Calculations on β-phase Ga2O3 (C2/m) at a doping level of 3.2×10²¹ cm⁻³ (Hf substituting for 8.33% of the Ga atoms) (periodic array of neutral dopants, site beside 6 O, at the undoped r2SCAN lattice, no spin-orbit coupling) with HSE06 on r2SCAN geometries (remark: not checked against measurements) yield a ratio of doped to pristine band group velocity at the Fermi level, with supercell folding corrected for of 0.99, a Fermi-surface spectral weight of the unfolded band of 92 %, a hafnium admixture in the band at the Fermi energy of 4.4 % and a site-projected band weight at the Fermi surface (replaced atom, before doping) of 4.1 %. Calculations on a vacant O lattice site in rutile tin dioxide (space group P42/mnm) (neutral) with HSE06 (remark: a lower structure may have been missed; this charge state may not be the stable one) yield a vacancy–Sn distance (2 nearest Sn atoms) of 2.00 Å, a separation between the vacant lattice site and its 3rd nearest tin atom of 2.04 Å and a shortest vacancy–O distance of 2.63 Å. Calculations on a Zn atom (bonded to 4 O at 1.92 to 2.06 Å) in gallium zinc oxide (amorphous, 1 Ga per 2 Zn) (defect-free, quenched sample 2) with LAK on r2SCAN geometries (remark: such values missed their lab check; a learned potential made the glass; the sign means little, as η is near 1) yield a ⁶⁷Zn NMR quadrupolar coupling parameter C_Q of 22.5 MHz. Calculations on Ti-substituted Pca2₁ HfO2, 6.25% of cation sites ((001) film at -3% biaxial strain, one quasi-random Hf30Ti2O64 cell) with LDA (remark: not checked against measurements) yield an a-axis lattice parameter of 5.015 Å, a b lattice parameter of 4.809 Å and a unit-cell parameter c of 5.092 Å. With HSE06, we obtain for carbon at an interstitial site in diamond-cubic germanium (space group Fd-3m) (net spin 0 μB at charge 0 and 1 μB at charge -1) (remark: the spin is unsure; a lower electronic state was found; one vibration describes it poorly; such values missed their lab check) a dimensionless Huang–Rhys coupling constant S for the defect relaxing in charge state 0 from its charge -1 geometry of 56, an effective harmonic phonon energy of the q = 0 potential energy curve in the 0/-1 configuration coordinate diagram of 14 meV, a dimensionless Huang–Rhys coupling constant S for the defect relaxing in charge state -1 from its charge 0 geometry of 11 and an effective harmonic phonon energy of the q = -1 potential energy curve in the 0/-1 configuration coordinate diagram of 21 meV. Calculations on gaseous IrCp(NH3) (name: ammine(cyclopentadienyl)iridium) with B2GP-PLYP-D3(BJ)//ωB97X-D3(BJ) (remark: the singlet is spin-contaminated, so the true gap is probably about twice this) yield a ΔE(triplet → singlet) excluding zero-point energy of 0.25 eV. Calculations on germanium at the nickel position in nickel disilicide (space group Fm-3m) with LAK + defect scattering theory (remark: not checked against measurements; the real crystal may never be dilute in its defects) yield a specific residual resistivity (dilute limit) of 15.0 μΩ cm per at.%. Calculations on CHCHO* → C2H2* + O* on Mo(321) with r2SCAN+rVV10//rev-vdW-DF2 (remark: the same calculation in rev-vdW-DF2 missed its lab check) yield an activation energy from the adsorbed reactant of 0.36 eV.